Within optB88-vdW//rev-vdW-DF2, Al(CH3)F2(ads) on Mo(110) (remark: the same calculation in rev-vdW-DF2 missed its lab check on binding energies; some starts fell apart, so it may be short-lived) is found to have a harmonic ΔG_ads at 200 °C, 10 Pa of -0.56 eV, a harmonic ΔG_ads at 300 °C, 10 Pa of -0.30 eV and a harmonic ΔG_ads at 400 °C, 10 Pa of -0.05 eV.
TiI4 on the silicon-terminated (021) surface of C49-phase TiSi2 (lattice parameters a < c < b) was studied in rev-vdW-DF2 (remark: this method missed its lab check on binding energies; the surface itself rearranges), where its harmonic ΔG_ads at 200 °C, 10 Pa equals -0.57 eV, its harmonic ΔG_ads at 300 °C, 10 Pa equals -0.29 eV and its harmonic ΔG_ads at 400 °C, 10 Pa equals 0.00 eV.